Calculations on a Ga atom (bonded to 4 O at 1.82 to 1.89 Å) in low-density amorphous InGaZnO₄ (5.24 g/cm³) (defect-free, quenched sample 8) with r2SCAN with semicore states (remark: such values missed their lab check; a learned potential made the glass) yield a NQCC C_Q for Ga-71 of 12.3 MHz.

With r2SCAN, we obtain for a Ga atom (bonded to 4 O; 3.57 Å from the defect) at interstitial H (charge +1; as a hydroxyl; nearest metals Ga at 2.3 Å, Zn at 2.4 Å, Zn at 2.7 Å, Zn at 2.7 Å and Ga at 3.2 Å) in a-InGaZnO (In:Ga:Zn = 1:3:2) (remark: such values missed their lab check; a learned potential made the glass; the sign means little, as η is near 1) a NQCC C_Q for Ga-71 of 5.6 MHz and an EFG asymmetry parameter η of 0.94.

With LAK on r2SCAN geometries, we obtain for a Ga atom (bonded to 5 O; 3.67 Å from the defect) at an O vacancy (charge 0; the missing O was bonded to 3 Ga; nearest metals Ga at 1.6 Å, Ga at 1.6 Å, Ga at 1.9 Å, Ga at 3.4 Å and Ga at 3.5 Å) in amorphous Ga₂O₃ (remark: such values missed their lab check; a learned potential made the glass) a NQCC C_Q for Ga-71 of -15.2 MHz.